{"compound": "hexagonal USi2(11-20) surface", "system": "4.0 Å thick film", "method": "LDA", "remark": "doubtful: it includes the strain energy of another functional's geometry", "surface energy γ [J/m2]": 1.67}
{"compound": "TiNb7Al4C4", "space_group": "P3m1", "system": "Mo substituting for Nb (site 3 of 7), 3.57% Mo", "method": "HSE06", "remark": "doubtful: differences from other cells or methods may come from unequal k-meshes, smearings or other settings", "DOS within ~0.4 eV of E_F [states/eV per atom]": 0.291}
{"compound": "ordered Rb0.5Na0.5PbSb0.75As0.25", "space_group": "Cm", "method": "PET-MAD-S 1.6 (machine-learned potential)", "volume per atom [Å3/atom]": 35.4}
{"compound": "H2MnAsO5", "space_group": "C2/c", "system": "neutral manganese vacancy defect (Vac(Mn)), 36-atom cell, chemical potentials of the pure elements", "method": "r2SCAN", "remark": "not the ground state; doubtful: it includes the strain energy of another functional's geometry", "defect formation enthalpy ΔH_f [eV]": 7.71}